Simulation summary

According to vdW-DF2, the cadmium bromide CdBr$_3$ in C2 (remark: doubtful: it relaxed to a cell whose proportions differ from the given one's by over 8%) has a hole effective mass (harmonic mean over directions) of 2.981 mₑ.